Simulation summary

Formula  Space group  Case  Functional  Remark  Result
TiPdGe  P-62m  (10-10) surface, 9.6 Å film  GGA-PBE  -  mean nearest-neighbor separation 2.568 Å; slab thickness between the outermost nuclei 8.284 Å; minimum distance between any two atoms 2.452 Å
VFe  Pm-3m  (110) surface, 6.1 Å film  GGA-PBE  doubtful  maximum local spin moment 0.374 μ_B; degree of spin polarisation around EF -12.91 %